CaHOF(010) slab (Pmn2_1), 11.1 Å thin film by r²SCAN+rVV10 -> electron affinity 1.37 eV